Calculated properties

DFT-r2SCAN predicts that the C-W pair (C(O)–W(Hf)) in monoclinic hafnium dioxide (charge +2, on the O site with 3 Hf at 2.04 to 2.14 Å, atom: O with 1 C at 1.48 Å, 1 W at 2.14 Å and 2 Hf at 2.23 to 2.24 Å, 1.5 Å from the defect) has a ground-state q_Bader(O) of -1.15 e and a change in O Bader charge relative to the perfect crystal of 0.14 e. DFT-r2SCAN gives the Si-Si pair (Si(Zr)–Si(Zr)) in m-zirconium oxide (charge 0, atom: O with 2 Si at 1.67 to 1.87 Å and 1 Zr at 2.31 Å, 1.7 Å from the defect) a ground-state q_Bader(O) of -1.58 e and a change in O Bader charge relative to the perfect crystal of -0.28 e. r²SCAN on r²SCAN+rVV10 geometries predicts that an O atom (in C8H24N4O3Ta; bonded to 2 O) of the adsorbed product of the step O-Ta(NMe2)4* + O3 → O-Ta(NMe2)3(NMeCH2-OOOH)* (earlier: Ta(NMe2)5 binds at O-H and loses NMe2 as HNMe2) on hydroxylated α-cristobalite SiO2(101) (single silanols, 4.9 OH/nm²) (coverage = 0.61/nm2) (remark: the product may have lower forms) has a ground-state partial charge on O from Bader analysis of -0.06 e.